Simulation summary

Task: estimate the r2SCAN meta-GGA result for In_i near the amorphous SiO<sub>2</sub>/amorphous InGaZnO<sub>4</sub> interface, model 2 (0.6 Å into the amorphous SiO2 from interface 1, bonded to 6 O at charge +3, bonded to 6 O at charge +1) (remark: one site in one model; a metastable level in HSE06; the same calculation in HSE06 missed its lab check).
Answer: (+2/+1) charge transition level above the VBM of amorphous InGaZnO<sub>4</sub> 0.95 eV